First-principles data

Crystal, Space group, System, Functional, Result, expt.
rhombohedral I3RhTe6, "R-3c, no. 167", -, r²SCAN+rVV10, hole mass (in the ab plane) 0.94 m_e; hole mass (along c) 0.27 m_e, -
trigonal AlFe8Ti3, "P3m1, no. 156", -, r²SCAN, mean Bader basin volume (Ti) 10.7 Å³; mean Bader basin volume (Fe) 14.2 Å³; mean Bader basin volume (Al) 11.1 Å³, -
orthorhombic AgCuSn2Te4, "Fmm2, no. 42", -, r²SCAN+rVV10, interband ε2 (0.5 eV) 7.4; interband ε2 (0.75 eV) 7.7; interband ε2 (1 eV) 9.5; interband ε2 (1.25 eV) 8.8; interband ε2 (1.5 eV) 6.8; interband ε2 (2 eV) 6.8, -
tetragonal AlPd2Pt5, "I4/mmm, no. 139", -, r²SCAN, mean Bader charge (Pd) 0.08 e; mean Bader charge (Pt) -0.48 e; mean Bader charge (Al) 2.24 e, -
cubic BiPt4Sn12, "Im-3, no. 204", tin-119 Mössbauer spectra, r²SCAN, isomer shift against CaSnO3 or SnO2 (Sn) 2.33 mm/s; quadrupole splitting (Sn) -1.38 mm/s; field gradient Vzz (Sn) 14.6 ×10²¹ V/m²; field gradient's asymmetry (Sn) 0.95, -
cubic Cu2O, "Fd-3m, no. 227", -, r²SCAN, energy above hull 241 meV/atom; cohesive energy 3.82 eV/atom; density 3.24 g/cm³, "Cu2O (Pn-3m): cohesive energy 3.77 eV per atom (heats of formation); Cu2O (cubic, Pn-3m): density 6 g/cm³"
cubic Fe6GaLa12, "Im-3, no. 204", -, r²SCAN, "electrons per atom (filled shells, La 5d) 2.3; band centre from the Fermi level (filled shells, La 5d) -1.41 eV; electrons per atom (filled shells, La 4f) 0.1; band centre from the Fermi level (filled shells, La 4f) -1.08 eV; electrons per atom (filled shells, Fe 3d) 6.8; band centre from the Fermi level (filled shells, Fe 3d) -2.25 eV", -
monoclinic MnNi2Te3, "C2/m, no. 12", -, r²SCAN, magnetisation 0.23 T; spin polarisation at Fermi level 7 %, -
orthorhombic Ba5Eu, "Cmmm, no. 65", europium-151 Mössbauer spectra, r²SCAN, isomer shift against EuF3 (Eu) -7.1 mm/s; quadrupole coupling (Eu) 3.03 mm/s; field gradient Vzz (Eu) 2.41 ×10²¹ V/m²; field gradient's asymmetry (Eu) 0.31, -
tetragonal Ag6AuBi, "P4/mmm, no. 123", -, r²SCAN, volume 18.9 Å³/atom, -
triclinic C34H30O8, "P-1, no. 2", -, r²SCAN+rVV10, mean Bader charge (C) 0.23 e; mean Bader charge (H) 0.06 e; mean Bader charge (O) -1.19 e, -
orthorhombic Ag3Br8Mo, "C222, no. 21", -, r²SCAN+U+rVV10, volume 27.6 Å³/atom, -
tetragonal Eu2F10SnSr2, "I4/mmm, no. 139", -, r²SCAN, states at the Fermi level per eV per atom of its element (Sr 4d) 0.001; states at the Fermi level per eV per atom of its element (Eu 5d) 0.005; states at the Fermi level per eV per atom of its element (Eu 4f) 1.52; states at the Fermi level per eV per atom of its element (Sn 5s) 0.00; states at the Fermi level per eV per atom of its element (Sn 5p) 0.087; states at the Fermi level per eV per atom of its element (F 2p) 0.004, -
monoclinic Al2S3, "C2/m, no. 12", -, r²SCAN, "electrons per atom (filled shells, Al 3p) 1.6; electrons per atom (filled shells, S 3p) 4.8; band centre from the valence band top (filled shells, S 3p) -2.83 eV", -
orthorhombic NiRh5Ta6, "Immm, no. 71", -, r²SCAN, resistivity times mean free path along worst axis 8.74 ×10⁻¹⁶ Ω m², -
Y3RhPt2ZnIn2, Amm2, -, r²SCAN, field gradient Vzz (Rh) -5.49 ×10²¹ V/m²; field gradient's asymmetry (Rh) 0.34; field gradient Vzz (Zn) 2.22 ×10²¹ V/m²; field gradient's asymmetry (Zn) 0.29; quadrupole coupling size (Zn) 6.54 MHz; highest NQR line (Zn) 1.93 MHz, -
hexagonal CaLaNi4Sn2, "P-6m2, no. 187", -, r²SCAN, shear modulus 34.0 GPa; Young's modulus 88.4 GPa; Poisson ratio 0.30; density 6.80 g/cm³; hydrostatic bulk modulus 67.6 GPa; universal anisotropy index 1.1, -
rhombohedral AgAlBa2Mg6, "R-3m, no. 166", -, r²SCAN, permittivity at 633 nm (ε1) -9.7; permittivity at 633 nm (ε2) 23, -
triclinic AuF5Hg, "P-1, no. 2", -, r²SCAN+rVV10, volume 13.5 Å³/atom, -
C13H9NO6, P-1, -, r²SCAN+rVV10, volume 9.5 Å³/atom, -
triclinic F8Hg2Rh, "P-1, no. 2", -, r²SCAN, effective density of valence states at 300 K 2.2e+21 per cm³; distance to the next valence band of its spin 0.14 eV; distance to the valence top of the other spin 0.28 eV, -
tetragonal Ag4F6Mg, "P4/mnc, no. 128", -, HSE, calculated least direct gap 2.66 eV; calculated band gap with spin-orbit coupling 2.59 eV, -
MnO3Si clinopyroxene, -, -, r²SCAN+U, distance to the next valence band of its spin 0.00 eV, -
tetragonal C2NbZr, "P4/mmm, no. 123", -, r²SCAN, colour CIELAB (L*) 65; colour CIELAB (a*) -1; colour CIELAB (b*) -8; colour CIELAB (C*) 8, -